Calculated properties

ordered Sc0.5In1.5Ga3O6N (P3m1, no. 156), temperature: 300; Boltzmann equation in r²SCAN; average lattice thermal conductivity at room temperature (r2SCAN) 15.2 W/(m·K); 300 K lattice thermal conductivity (LTC) in the lowest-κ direction from r2SCAN Boltzmann transport calculations 11.32 W/(m·K); anisotropy factor κ_lat(max)/κ_lat(min) at room temperature from the BTE with the r2SCAN meta-GGA 1.52; ⟨Γ/ω⟩ (phonon BTE, r2SCAN, 300 K) 1.67 %; r2SCAN BTE coherent share of κ_lat at room temperature 2.61 %
Al20 P15 Si4 (Pmma, no. 51); r²SCAN; photon-energy span of the hyperbolic band 0.31 eV; C* 4; L* 62; a* (CIE 1976 L*a*b*) -1; yellowness (b*) 4; minimum plasma frequency over polarization directions 0.01 eV